First-principles data

Formula, Space group, Case, Theory, Remark, Result
amorphous In-Zn oxide (In:Zn = 1:2), -, "O atom (bonded to 2 In and 2 Zn at 2.01 to 2.34 Å), defect-free, quenched sample 5", HSE06 on r2SCAN geometries, such values missed their lab check; a learned potential made the glass, oxygen-17 quadrupolar coupling C_Q -3.96 MHz
wurtzite GaN, P63mc, "pair made of Ga-site Sn and a Ga vacancy, global-minimum configuration found for each charge state", HSE06, not checked against measurements, "Fermi level above EV at which the stable charge state changes between 0 and -1, for a hydrostatic volume change of -1.5% 1.561 eV; Fermi level above EV at which the stable charge state changes between 0 and -1, for a hydrostatic volume change of +1.5% 1.567 eV; defect level E(0/-1) − Ev, (001) biaxial strain of -2% 1.528 eV; defect level E(0/-1) − Ev, (001) biaxial strain of +2% 1.461 eV; thermodynamic transition level (0/-1) relative to the valence band maximum, uniaxial stress along [100] giving -1% strain, energetically preferred orientation 1.513 eV; thermodynamic transition level (0/-1) relative to the valence band maximum, uniaxial stress along [100] giving +1% strain, energetically preferred orientation 1.520 eV"
adlayer of Al(CH3) on the Al-terminated (110) facet of ZrAl3 in the D0₂₃ structure, -, slab area 1.47 × 10⁻¹⁴ cm² per cell, r2SCAN+rVV10//rev-vdW-DF2, not checked against measurements, "mean reaction energy per adsorbate for forming the adlayer from Al(s), CH4(g) and H2(g), at 10.9 nm⁻² 0.53 eV"
SiCl3OC(CH3)(CHC(CH3)(O)) adsorbed on Ni/Si-terminated NiSi(010) (axes b < a < c), -, -, rev-vdW-DF2, "this method missed its lab check on binding energies; a lower, chelated state may have been missed", adsorption free energy in the harmonic approximation at 200 °C and 10 Pa -0.85 eV; adsorption free energy in the harmonic approximation at 300 °C and 10 Pa -0.52 eV; adsorption free energy in the harmonic approximation at 400 °C and 10 Pa -0.20 eV
Sb2Te3, R-3m, "tetradymite structure, uniaxial tension along [0001], other stresses relaxed", r2SCAN+rVV10, -, true stress σ at a tensile strain of 1% 0.25 GPa; true stress σ at a tensile strain of 2.5% 0.57 GPa; true stress σ at a tensile strain of 5% 0.97 GPa; true stress σ at a tensile strain of 7.5% 1.19 GPa; true stress σ at a tensile strain of 8.8% 1.26 GPa; true stress σ at a tensile strain of 10% 1.25 GPa
amorphous InGaZnO4, -, "O atom (bonded to 3 In and 1 Ga; 3.38 Å from the defect) at an O vacancy with one H 4.1 Å away (charge -1; as H on metal; the missing O was bonded to 2 Ga and 1 Zn; the metals nearest to the vacant site are In at 2.0 Å, In at 2.1 Å, In at 2.4 Å, Ga at 2.8 Å and Ga at 3.5 Å)", LAK on r2SCAN geometries, "such values missed their lab check; a learned potential made the glass; it may ionize in a larger cell; metals trap two of the electrons, and in HSE06 such forms are almost never as stable as charge +1", oxygen-17 quadrupolar coupling C_Q -2.31 MHz
reaction MoH2Cp2* → MoH2(cyclo[CCHCHCHCH])(Cp)* + H* on Si-terminated tetragonal MoSi2(112) precovered with 19.4 Mo per nm², -, slab area 1.65 × 10⁻¹⁴ cm² per cell, harmonic transition-state theory on r2SCAN+rVV10//rev-vdW-DF2, "the same calculation in rev-vdW-DF2 missed its lab check on clean surfaces' barriers; may be too fast, as any rise to the separated fragments isn't counted", log10 of the reactive sticking coefficient at 300 °C 0.0
"MFM capacitor at V = 0 (film: Pca21 Hf0.5Zr0.5O2 (001), both electrodes: TiN (111) with Ti termination)", -, "8 cation planes thick, ordered alloy, rock-salt TiN strained to fit the film, abrupt single-domain model, polarization counted from cubic fluorite, with Sc in place of all the outermost cations and 1/2 O removed for each outermost cation at its top interface, polarized away from the top interface, planes counted from the interface that the polarization points away from", r2SCAN+rVV10, not checked against measurements; the film became distorted at an interface, out-of-plane polar offset Δz(cation–anion) at cation plane 2 0.27 Å; out-of-plane polar offset Δz(cation–anion) at cation plane 3 0.21 Å; out-of-plane polar offset Δz(cation–anion) at cation plane 4 0.21 Å; out-of-plane polar offset Δz(cation–anion) at cation plane 5 0.21 Å; out-of-plane polar offset Δz(cation–anion) at cation plane 6 0.21 Å; out-of-plane polar offset Δz(cation–anion) at cation plane 7 0.14 Å
NH2/NH-terminated β-Si3N4(0001) with 6.0 NH2 nm⁻² and 6.0 NH nm⁻², -, "C atom (in C4H10O2Sb; bonded to 2 H, O and C; one of 2 alike) of the adsorbed product of the step N-H* + Sb(OEt)3 → N-Sb(OEt)2* + EtOH, adsorbed at an areal density of 0.67/nm²", r2SCAN on r2SCAN+rVV10 geometries, the product may have lower forms, ground-state Bader charge of C 0.52 e; CLS_max − CLS_min for C 1s over like atoms (initial state) 0.30 eV
bilayer of GaSe-type Ga2SSe (Se-Ga-Ga-S from the bottom) on HfS2 in AbC AccA stacking, -, "stacking listed bottom to top, anions in uppercase, layers strained to a common in-plane lattice constant", optB86b-vdW, not checked against measurements; sensitive to the choice of valence shells, perpendicular distance between facing atomic planes of neighbouring layers 3.098 Å
(101)-oriented alpha-cristobalite SiO2 with a silanol number of 4.9 OH/nm2 (all single silanols), -, "reaction O-SiH2(NEt2)* + NH2 → O-SiH2(NEtCHMe)* + NH3 (hydrogen abstraction by a radical; following O-H* + SiH2(NEt2)2 → O-SiH2(NEt2)* + HNEt2; the grafted Si is bonded to one O of the surface), simulation box cross-sectional area: 1.63 nm2", RPBE//r2SCAN+rVV10, not checked against measurements; depends by tenths of an eV on whether the radical is hydrogen-bonded; depends on whether the radical takes a hydrogen bond, transition-state energy above the adsorbed reactants 0.20 eV
Zn2SnO4 (P4122) with 3.12% Cl substitution for O (1.5×10²¹ cm⁻³), -, "periodic array of neutral dopants, site beside 3 Zn and 1 Sn, at the undoped r2SCAN lattice, site symmetry 1", r2SCAN, not checked against measurements, interatomic distance from Cl averaged over its first nearest neighbors (1NN) 2.431 Å; shortest bond length around Cl 2.348 Å; longest Cl nearest-neighbor bond length 2.490 Å; off-centre displacement of chlorine 0.33 Å; average nearest-neighbor distance of the replaced atom in the undoped crystal 2.042 Å; direction-averaged linear strain of the lattice at zero stress 0.833 %
interstitial H near the interface of amorphous Al2O3 on SnO(001), -, "0.0 Å into the SnO from interface 1, bonded to 1 O at charge +1, bonded to 1 Sn at charge -1", TASK, "one site in one model; a metastable level in HSE06; includes a wider rearrangement of the stack; the H stays a proton, with its electrons on the stack's own atoms; the same calculation in HSE06 missed its lab check", (0/-1) charge transition level above the VBM of SnO 0.04 eV
Ge-I, -, "pair made of substitutional N and O in an interstitial position, at the measured lattice, charge +1, Cs symmetry, local vibrational mode: the 3rd highest of 5, shared by the defect's O and N", PBEsol, -, harmonic frequency calculated in the 64-atom host supercell with one k-point 407 cm⁻¹
gaseous RuMe(CO), -, name: carbonyl(methyl)ruthenium, binary-encounter-Bethe (BEB) theory on G0W0 levels//ωB97X-D3(BJ), not checked against measurements, total electron ionization cross section at 8 eV 0.0390 Å²; total electron ionization cross section at 10 eV 0.806 Å²; total electron ionization cross section at 12 eV 1.91 Å²; total electron ionization cross section at 15 eV 3.58 Å²; total electron ionization cross section at 20 eV 6.61 Å²; total electron ionization cross section at 30 eV 10.5 Å²
gas-phase dissociative ionization e⁻ + SbCl2(NEtMe) → SbCl2 + NEtMe⁺ (rearranged) + 2 e⁻, -, -, CCSD(T)//ωB97X-D3(BJ), not checked against measurements, thermochemical threshold at 0 K 7.69 eV
3C-SiC, F-43m, "C-site Ru, neutral charge state", r2SCAN + T-matrix, not checked against measurements, "first (lowest) phonon-scattering resonance frequency, from phase shifts, whether sharp or broad 3.4 THz"
combined attack of HF and H3O⁺ on a VO(OH)2-OVO(OH)2 cluster representing V2O5 with V–O bond rupture in aqueous medium, -, "3 extra explicit H2O, [preassociated etchant] = 1 M, via initial coordination of the entering group to the metal", ωB97M-V/SMD//B3LYP-D4, "this method missed its lab check; includes the metal's uptake of water; the metal may hold too few waters; forms with a further bridge, which can be much lower, were left out", "ΔEel of the intermediate vs. separated reactants (scissile bond intact, new non-aqua ligand on the metal) -76.9 kJ/mol"
amorphous Ga-Zn oxide (Ga:Zn = 2:1), -, "Ga atom (bonded to 4 O; 3.21 Å from the defect) at an O vacancy with one H 3.0 Å away (charge -1; as H on metal; the missing O was bonded to 2 Ga and 2 Zn; the metals nearest to the vacant site are Ga at 1.1 Å, Ga at 1.7 Å, Zn at 2.5 Å, Ga at 3.2 Å and Zn at 3.4 Å)", r2SCAN, "not checked against measurements; a learned potential made the glass; metals trap two of the electrons; includes a lasting rearrangement of the glass; without the cell's charged background, about 0.2 eV higher per unit of positive charge; with the core hole its sign may differ", "Ga 1s binding energy shift in the initial-state approximation, relative to the Ga mean in the pristine film -0.16 eV; initial-state Ga 1s core-level binding energy shift relative to the same atom in the defect-free structure 0.09 eV"
cubic Y2O3, Ia-3, "pair made of Y-site Al and Y-site Zr, S = 1/2 center of charge 0 and roughly C1 symmetry, on one Y site coordinated by 6 O at 2.28 Å on average and another by 6 O at 2.28 Å on average", r2SCAN on HSE06 geometries, -, spin population summed over all Al atoms 0.01 electrons; spin population summed over all O atoms 0.38 electrons; spin population summed over all Y atoms 0.61 electrons; spin population summed over all Zr atoms 0.00 electrons
the reaction Sc(Me-amd)(Cp)* → Sc(Cp)* + Me-amd* on Sc/Si-terminated ScSi(010) (axes c < a < b), -, "Me-amd: N,N'-dimethylacetamidinate", rev-vdW-DF2, this method missed its lab check, activation energy (Ea) relative to the adsorbed reactant state 1.98 eV
an N vacancy near the interface of Al2O3 on Al0.25Ga0.75N(0001), -, "6.1 Å into the Al0.25Ga0.75N from interface 2, the N face, (000-1), of Al0.25Ga0.75N against Al2O3, at a site bonded to 4 Ga", HSE06, one site in one model; a metastable level; this method missed its lab check, "(+1/0) charge transition level above the VBM of amorphous Al2O3 4.45 eV; thermodynamic transition level (+1/0), energy below the conduction band minimum of amorphous Al2O3 0.98 eV; (0/-1) charge transition level above the VBM of Al0.25Ga0.75N 3.35 eV; E_CBM(Al0.25Ga0.75N) − ε(0/-1) 0.37 eV; (0/-1) charge transition level above the VBM of amorphous Al2O3 4.40 eV; thermodynamic transition level (0/-1), energy below the conduction band minimum of amorphous Al2O3 1.04 eV"
zinc-blende ZnSe, F-43m, "vacancy of Se next to a vacancy of Zn, charge -2, atom: Zn with 3 Se at 2.55 to 2.61 Å and 2 Zn at 2.89 Å, 1.8 Å from the defect", r2SCAN ΔSCF, "such values missed their lab check, which had only other elements", Zn 2p core-level shift relative to the perfect crystal -0.54 eV; initial-state contribution to the Zn 2p core-level shift relative to the perfect crystal -0.45 eV; final-state term of the Zn 2p CLS (referenced to the defect-free bulk) -0.09 eV
4H-SiC (P63mc) with Mg on 1.56% of the C sites (7.6×10²⁰ cm⁻³), -, "periodic array of neutral dopants, site beside 4 Si (hexagonal), at the undoped r2SCAN lattice, site symmetry m, no spin-orbit coupling", TASK on r2SCAN geometries, "not checked against measurements; another form is close in energy, and other methods may prefer it", "root-mean-square matrix element for hole scattering by dopants, multiplied by the cell volume, at wavevector transfer 0.59 Å⁻¹ and 0.14 eV from the band edge 99 eV Å³"
amorphous InGaZnO_x (In/Ga/Zn molar ratio 3/1/1), -, "O atom (bonded to 2 In and 1 Ga; to 1 In and 1 Ga without the defect; 3.54 Å from the defect) at an O vacancy holding two H (charge 0; as two H on metals; the missing O was bonded to 1 In and 2 Ga; nearest metals Ga at 2.0 Å, Ga at 2.2 Å, In at 2.7 Å, In at 3.4 Å and In at 3.6 Å)", r2SCAN, not checked against measurements; a learned potential made the glass; with the core hole its sign may differ, "O 1s binding energy shift in the initial-state approximation, relative to the O mean in the pristine film -0.19 eV; initial-state O 1s core-level binding energy shift relative to the same atom in the defect-free structure 0.58 eV"
monoclinic ZrO2, P21/c, "Zr-site vanadium, charge -1, spin 1, about C1 symmetry, nucleus: O with 2 Zr at 2.03 to 2.05 Å and 1 V at 2.05 Å, 2.05 Å from the atom with the most spin", r2SCAN on HSE06 geometries, in a test radical the isotropic part was over 25% off the all-electron value, isotropic ¹⁷O HFCC -0.43 MHz; uniaxial hyperfine constant b of the oxygen-17 nucleus (A∥ = a + 2b) 0.95 MHz
ZrSi2, Cmcm, "In on Si's site, the lowest of the inequivalent sites", RPBE on r2SCAN geometries, not checked against measurements, "defect formation energy of dissolved In, chemical potentials fixed by bulk In and bulk Si 0.83 eV"
a-InGaO (In:Ga = 2:1), -, "O atom (bonded to 2 In and 1 Ga; 2.08 Å from the defect) at interstitial H (charge -1; as a hydroxyl; nearest metals In at 2.8 Å, In at 2.8 Å, In at 3.0 Å, In at 3.0 Å and In at 3.2 Å)", HSE06 on r2SCAN geometries, "such values missed their lab check; a learned potential made the glass; metals trap two of the electrons, and in HSE06 such forms are almost never as stable as charge +1; includes a lasting rearrangement of the glass", oxygen-17 quadrupolar coupling C_Q 3.16 MHz
V_O with NH added near the HfO2/Si(001) interface, -, "depth 0.3 Å into a-HfO2 above interface 1, the upper Si(001) face", HSE06, one site in one model; the passivant doesn't stay bonded at the defect; its rebonding leaves an atom further out short of a bond, "integrated spin density in charge state -1 1 μ_B; largest Hirshfeld-projected spin on any one atom, an Si atom, charge state -1 0.46 μ_B"
"reactant-side complex (gas-phase ligand exchange, SiBr4 + Al(C2H5)3 → SiBr3CH2CH3 + Al(C2H5)2Br)", -, 2S+1 = 1, ωB97M-V//ωB97X-D3(BJ), not checked against measurements, relative enthalpy ΔH at 298 K (isolated reactants taken as zero) -27.0 kJ/mol
NbAs, I41md, "freestanding (001) thin film (t = 2.95 nm), non-symmetric slab, 20 layers of atoms, niobium-terminated upper face decorated with ordered oxygen adatoms (8.3 nm⁻²), at 300 K, current parallel to the less resistive <100> axis in the film plane", r2SCAN, not checked against measurements, "ballistic conductance divided by width (Gb/W) 6.24 G₀/nm; specific ballistic conductance Gb/A 0.164 ×10¹⁵ S/m²; ballistic conductance per area normalized to the bulk value 3.26; bulk-normalized conductivity (CRTA, same τ as bulk) 2.87"
α-AlF3(01-12) at the pentacoordinated surface site, -, "reaction Al* + 3 F* + iPrOH(g) → Al vacancy + AlF2(OiPr)(g) + HF(g) at a top Al atom (originally bonded to 5 F), periodic surface cell, 1.92 nm² in area", r2SCAN+rVV10, this method missed its lab check on which materials etch, net reaction energy per atom removed 6.16 eV